HfO2 (space group Pca21), Si on Hf's site, net spin 1 μB at charge +1 and 0 μB at charge 0 by DD-r2SCAN + one-dimensional multiphonon theory with HSE06 coupling (remark: from an extrapolated curve; near or past the s-wave limit, so it only shows fast capture; such values missed their lab check badly, and real capture can be far faster) -> direct multiphonon hole capture cross-section at 300 K, charge state 0 2.4e-14 cm²
monoclinic IGZO (InGaZnO4) (space group P2/m, no. 10), V_{Zn}-N_{O} pair, cation-ordered structure, O site coordinated by 2 Ga + 2 Zn (mean distance 1.99 Å), total magnetic moment 2 μB for q = +1 and 1 μB for q = 0 by HSE06 + one-dimensional multiphonon theory (remark: one charge is never the lowest (negative U); other routes probably dominate; such values missed their lab check badly, and real capture can be far faster) -> direct multiphonon electron capture cross-section at 300 K, charge state +1 1.3e-17 cm², direct multiphonon electron capture cross-section at 150 K, charge state +1 5.9e-18 cm², direct multiphonon electron capture cross-section at 450 K, charge state +1 1.8e-17 cm², direct multiphonon rate coefficient for electron capture at T = 300 K into the defect with initial charge q = +1 3e-10 cm³/s, local Arrhenius activation energy of the electron-capture cross-section σ_n at about 300 K, trap charge +1 before capture 0.03 eV
wurtzite gallium nitride (space group P63mc, no. 186), V_{N}-Fe_{Ga} pair, net spin moment: 4 μB for charge +2, 5 μB for charge +1 by HSE06 + one-dimensional multiphonon theory (remark: from an extrapolated curve; other routes probably dominate; such values missed their lab check badly, and real capture can be far faster) -> direct multiphonon electron capture cross-section at 300 K, charge state +2 2.7e-18 cm², direct multiphonon electron capture cross-section at 150 K, charge state +2 9.2e-20 cm², direct multiphonon electron capture cross-section at 450 K, charge state +2 3.3e-17 cm², direct multiphonon rate coefficient for electron capture at T = 300 K into the defect with initial charge q = +2 7.1e-11 cm³/s, local Arrhenius activation energy of the electron-capture cross-section σ_n at about 300 K, trap charge +2 before capture 0.15 eV
baddeleyite (zirconia), Ba_{Zr} defect, net spin moment: 1 μB for charge +1, 0 μB for charge 0 by r2SCAN + one-dimensional multiphonon theory with HSE06 coupling (remark: the same atoms are lower as another defect; the host also self-traps holes; from an extrapolated curve; such values missed their lab check badly, and real capture can be far faster) -> direct multiphonon hole capture cross-section at 300 K, charge state 0 4.4e-16 cm²
HZO (HfZrO4) (space group Pc, no. 7), V_{O}-V_{O} pair, on the O site with 2 Hf + 2 Zr neighbours at a mean 2.19 Å and the O site with 2 Hf + 2 Zr neighbours at a mean 2.19 Å, net spin 0 μB at charge 0 and 1 μB at charge -1, metastable configuration at charge 0 by DD-r2SCAN + one-dimensional multiphonon theory with HSE06 coupling (remark: one charge is never the lowest (negative U); from an extrapolated curve; such values missed their lab check badly, and real capture can be far faster) -> direct multiphonon electron capture cross-section at 300 K, charge state 0 2.9e-15 cm²
alpha-alumina (space group R-3c, no. 167), V_{O}-F_{O} pair, total magnetic moment 0 μB for q = +3 and 1 μB for q = +2, metastable configuration at q = +3 by r2SCAN + one-dimensional multiphonon theory with HSE06 coupling (remark: the pair isn't bound at some charges; other routes probably dominate; the repulsion is overstated; such values missed their lab check badly, and real capture can be far faster) -> direct multiphonon hole capture cross-section at 300 K, charge state +2 1.3e-24 cm²
2H-aluminum nitride, Sb_{N} defect, net spin moment: 3 μB for charge +3, 2 μB for charge +2 by HISS + one-dimensional multiphonon theory with HSE06 coupling (remark: the spin is unsure; other routes probably dominate; the repulsion is overstated; such values missed their lab check badly, and real capture can be far faster) -> direct multiphonon hole capture cross-section at 300 K, charge state +2 3.8e-23 cm²
antiferrodistortive strontium titanate, Co_{Ti} defect, total magnetic moment 3 μB for q = 0 and 4 μB for q = -1, metastable configuration at q = 0 by HSE06 + one-dimensional multiphonon theory (remark: depends on the cell's size; may include a distortion of the host itself; from an extrapolated curve; other routes probably dominate; such values missed their lab check badly, and real capture can be far faster) -> direct multiphonon hole capture cross-section at 300 K, charge state -1 9.4e-17 cm², direct multiphonon hole capture cross-section at 150 K, charge state -1 7.3e-17 cm², direct multiphonon hole capture cross-section at 450 K, charge state -1 1.2e-16 cm², direct multiphonon rate coefficient for hole capture at T = 300 K into the defect with initial charge q = -1 6.2e-10 cm³/s, activation energy of the hole capture cross section near 300 K for charge state -1 0.01 eV
4H-silicon carbide (space group P63mc, no. 186), Mg_{Si}-B_{C} pair, carbon and silicon sites both quasi-cubic, net magnetic moments of 0 and 1 μB for charge states -1 and -2 respectively, charge state -1 in a metastable configuration by HSE06 + one-dimensional multiphonon theory (remark: other routes probably dominate; such values missed their lab check badly, and real capture can be far faster) -> direct multiphonon electron capture cross-section at 300 K, charge state -1 5.7e-20 cm², direct multiphonon electron capture cross-section at 150 K, charge state -1 1.1e-20 cm², direct multiphonon electron capture cross-section at 450 K, charge state -1 1.9e-19 cm², direct multiphonon rate coefficient for electron capture at T = 300 K into the defect with initial charge q = -1 1.1e-12 cm³/s, local Arrhenius activation energy of the electron-capture cross-section σ_n at about 300 K, trap charge -1 before capture 0.07 eV
C (space group Fd-3m), Cr on C's site, net spin 2 μB at charge 0 and 1 μB at charge -1 by r2SCAN + one-dimensional multiphonon theory with HSE06 coupling (remark: from an extrapolated curve; other routes probably dominate; such values missed their lab check badly, and real capture can be far faster) -> direct multiphonon electron capture cross-section at 300 K, charge state 0 1.7e-23 cm²
wurtzite ZnO (space group P63mc), C on O's site, net spin 1 μB at charge +3 and 0 μB at charge +2, in a metastable form at charge +3 by HISS + one-dimensional multiphonon theory with HSE06 coupling (remark: one charge is never the lowest (negative U); such values missed their lab check badly, and real capture can be far faster) -> direct multiphonon electron capture cross-section at 300 K, charge state +3 2.3e-14 cm²
rutile TiO2 (space group P42/mnm), Pt on Ti's site, net spin 1 μB at charge +1 and 0 μB at charge 0 by HSE06 + one-dimensional multiphonon theory (remark: depends on the cell's size; other routes probably dominate; such values missed their lab check badly, and real capture can be far faster) -> direct multiphonon electron capture cross-section at 300 K, charge state +1 1.4e-24 cm², direct multiphonon electron capture cross-section at 450 K, charge state +1 1.3e-23 cm², direct multiphonon rate coefficient for electron capture at T = 300 K into the defect with initial charge q = +1 1.7e-17 cm³/s
beta-gallium oxide (space group C2/m, no. 12), V_{Ga}-Zr_{Ga} pair, Ga sites: CN = 4 to O, d_avg = 1.84 Å, and CN = 4 to O, d_avg = 1.84 Å, M = 1 μB (q = +1), 2 μB (q = 0), metastable at q = +1 by HSE06 + one-dimensional multiphonon theory (remark: it has rearranged away from the named sites; one charge is never the lowest (negative U); may be a broken-symmetry spin state; the host also self-traps holes; its two charges lie on unlike sites; from an extrapolated curve; such values missed their lab check badly, and real capture can be far faster) -> direct multiphonon hole capture cross-section at 300 K, charge state 0 1.1e-16 cm², direct multiphonon hole capture cross-section at 150 K, charge state 0 2.3e-17 cm², direct multiphonon hole capture cross-section at 450 K, charge state 0 2.6e-16 cm², direct multiphonon rate coefficient for hole capture at T = 300 K into the defect with initial charge q = 0 6.6e-10 cm³/s, activation energy of the hole capture cross section near 300 K for charge state 0 0.06 eV
zinc blende gallium arsenide, V_{As}-Sn_{Ga} pair, net spin moment: 0 μB for charge 0, 1 μB for charge -1 by DD-r2SCAN + one-dimensional multiphonon theory with HSE06 coupling (remark: the same atoms are lower as another defect; such values missed their lab check badly, and real capture can be far faster) -> direct multiphonon electron capture cross-section at 300 K, charge state 0 9.2e-16 cm²
zinc-blende ZnS (space group F-43m), Ge on Zn's site, net spin 1 μB at charge +1 and 0 μB at charge 0 by HISS + one-dimensional multiphonon theory with HSE06 coupling (remark: from an extrapolated curve; other routes probably dominate; such values missed their lab check badly, and real capture can be far faster) -> direct multiphonon electron capture cross-section at 300 K, charge state +1 1.1e-18 cm²
cubic Sc2O3 (space group Ia-3), N on O's site, net spin 1 μB at charge +2 and 0 μB at charge +1 by HSE06 + one-dimensional multiphonon theory (remark: such values missed their lab check badly, and real capture can be far faster) -> direct multiphonon hole capture cross-section at 300 K, charge state +1 3.1e-19 cm², direct multiphonon hole capture cross-section at 150 K, charge state +1 4.6e-20 cm², direct multiphonon hole capture cross-section at 450 K, charge state +1 8.1e-19 cm², direct multiphonon rate coefficient for hole capture at T = 300 K into the defect with initial charge q = +1 1.4e-12 cm³/s, activation energy of the hole capture cross section near 300 K for charge state +1 0.06 eV
wurtzite beryllium oxide, B_{Be} defect, net spin moment: 1 μB for charge 0, 0 μB for charge -1 by r2SCAN + one-dimensional multiphonon theory with HSE06 coupling (remark: one charge is never the lowest (negative U); other routes probably dominate; such values missed their lab check badly, and real capture can be far faster) -> direct multiphonon hole capture cross-section at 300 K, charge state -1 3.3e-22 cm²
zinc-blende GaSb (space group F-43m), Cr on Ga's site, net spin 3 μB at charge 0 and 4 μB at charge -1 by DD-r2SCAN + one-dimensional multiphonon theory with HSE06 coupling (remark: may be a broken-symmetry spin state; from an extrapolated curve; such values missed their lab check badly, and real capture can be far faster) -> direct multiphonon hole capture cross-section at 300 K, charge state -1 8.7e-17 cm²
silicon-I, F_{i}-Zn_{Si} pair, net spin moment: 1 μB for charge 0, 0 μB for charge -1 by HSE06 + one-dimensional multiphonon theory (remark: from an extrapolated curve; other routes probably dominate; such values missed their lab check badly, and real capture can be far faster) -> direct multiphonon electron capture cross-section at 300 K, charge state 0 5.9e-19 cm², direct multiphonon electron capture cross-section at 150 K, charge state 0 9.8e-21 cm², direct multiphonon electron capture cross-section at 450 K, charge state 0 5.9e-18 cm², direct multiphonon rate coefficient for electron capture at T = 300 K into the defect with initial charge q = 0 1.2e-11 cm³/s, local Arrhenius activation energy of the electron-capture cross-section σ_n at about 300 K, trap charge 0 before capture 0.16 eV, direct multiphonon hole capture cross-section at 300 K, charge state -1 2.5e-15 cm²
hexagonal La2O3 (space group P-3m1), Cr on La's site, net spin 3 μB at charge 0 and 4 μB at charge -1 by r2SCAN + one-dimensional multiphonon theory with HSE06 coupling (remark: the carrier changes its orbital on the way; one vibration describes it poorly; the host also self-traps holes; from an extrapolated curve; other routes probably dominate; such values missed their lab check badly, and real capture can be far faster) -> direct multiphonon hole capture cross-section at 300 K, charge state -1 3.2e-17 cm²
zinc blende cadmium telluride, Pd_{Cd} defect, net spin moment: 3 μB for charge +1, 2 μB for charge 0 by HISS + one-dimensional multiphonon theory with HSE06 coupling (remark: near or past the s-wave limit, so it only shows fast capture; such values missed their lab check badly, and real capture can be far faster) -> direct multiphonon hole capture cross-section at 300 K, charge state 0 2.3e-14 cm²
quartz (silica) (space group P3221, no. 154), B_{i} defect, total magnetic moment 1 μB for q = +2 and 0 μB for q = +1, metastable configuration at q = +1 by HISS + one-dimensional multiphonon theory with HSE06 coupling (remark: one charge is never the lowest (negative U); one vibration describes it poorly; other routes probably dominate; depends on where the coupling is taken; such values missed their lab check badly, and real capture can be far faster) -> direct multiphonon electron capture cross-section at 300 K, charge state +2 1.5e-18 cm²
zinc-blende ZnSe (space group F-43m), Cr on Zn's site, net spin 3 μB at charge +1 and 4 μB at charge 0 by r2SCAN + one-dimensional multiphonon theory with HSE06 coupling (remark: from an extrapolated curve; such values missed their lab check badly, and real capture can be far faster) -> direct multiphonon hole capture cross-section at 300 K, charge state 0 3.3e-15 cm²
β-silicon nitride, Si_{N}-B_{Si} pair, N site in a shell of 3 Si, mean radius 1.73 Å, charge states +1 and 0 with net moments of 1 μB and 0 μB respectively by HSE06 + one-dimensional multiphonon theory (remark: the same atoms are lower as another defect; such values missed their lab check badly, and real capture can be far faster) -> direct multiphonon hole capture cross-section at 300 K, charge state 0 1.4e-17 cm², direct multiphonon hole capture cross-section at 150 K, charge state 0 1.8e-17 cm², direct multiphonon hole capture cross-section at 450 K, charge state 0 1.4e-17 cm², direct multiphonon rate coefficient for hole capture at T = 300 K into the defect with initial charge q = 0 1.6e-10 cm³/s, activation energy of the hole capture cross section near 300 K for charge state 0 0.00 eV